{"compound": "KGe5As5P2", "space_group": "Pmc2_1", "method": "r2SCAN+rVV10", "mass per unit volume [g/cm3]": 3.84, "cohesive energy (E_coh) [eV atom⁻¹]": 3.50}
{"compound": "NaN3", "space_group": "I-4m2", "method": "r2SCAN", "mass per unit volume [g/cm3]": 1.44, "E_hull (compound itself excluded from the hull) [meV per atom]": 74, "cohesive energy (E_coh) [eV atom⁻¹]": 3.92, "experiment": "NaN3 (hexagonal, R-3m): density 1.846 g/cm³ (293 K)"}
{"compound": "Bi2Na", "space_group": "P4/mmm", "method": "r2SCAN+rVV10", "mass per unit volume [g/cm3]": 8.10, "E_hull (compound itself excluded from the hull) [meV per atom]": 79, "cohesive energy (E_coh) [eV atom⁻¹]": 2.25, "electronic density of states at the Fermi level N(EF) [per eV per atom]": 0.43}
{"compound": "Ga2GeTe", "space_group": "Pmc2_1", "method": "r2SCAN+rVV10", "mass per unit volume [g/cm3]": 5.38, "E_hull (compound itself excluded from the hull) [meV per atom]": 16, "cohesive energy (E_coh) [eV atom⁻¹]": 3.36}